Simulation summary

Q: What does scalar-relativistic LDA give for an isolated neutral Ti–Fe atom pair (lowest potential curve found, separated-atom asymptote set to zero) (remark: not checked against measurements)?
A: The interatomic potential at 0.5 Å is 1037.8 eV, the interatomic potential at 0.6 Å is 522.5 eV, the interatomic potential at 0.7 Å is 271.8 eV, the interatomic potential at 0.8 Å is 147.1 eV, the interatomic potential at 0.9 Å is 81.15 eV and the interatomic potential at 1 Å is 43.45 eV.

Q: What does scalar-relativistic LDA give for an isolated neutral O–Cu atom pair (lowest potential curve found, separated-atom asymptote set to zero) (remark: not checked against measurements)?
A: The interatomic potential at 1.5 Å is -3.886 eV.

Task: estimate the scalar-relativistic PBE0 result for an isolated pair of neutral Co and Zr atoms (lowest electronic state found, relative to the separate atoms) (remark: not checked against measurements).
Answer: interatomic potential at 0.25 Å 10946.4 eV, interatomic potential at 0.3 Å 7134.5 eV, interatomic potential at 0.35 Å 4747.4 eV, interatomic potential at 0.4 Å 3306.3 eV, interatomic potential at 0.45 Å 2365.6 eV and interatomic potential at 0.5 Å 1723.0 eV

Task: estimate the scalar-relativistic Hartree-Fock result for an isolated neutral Sc–Xe atom pair (lowest potential curve found, separated-atom asymptote set to zero) (remark: not checked against measurements).
Answer: interatomic potential at 3.25 Å 0.505 eV, interatomic potential at 3.5 Å 0.341 eV and interatomic potential at 3.75 Å 0.229 eV